Simulation summary

compound & system & theory & length of the new Si-Si bond in the product [Å] \\
\hline
Si(100)-2×1 fully terminated by H–Si–Si–H dimers & reaction Si-H* + SiH2(NHtBu)2 → Si-SiH2(NHtBu)* + tBuNH2 (ligand exchange on a hydrogen-ended surface), calculated in a cell of 1.18 square nanometers & r2SCAN+rVV10 & 2.37 \\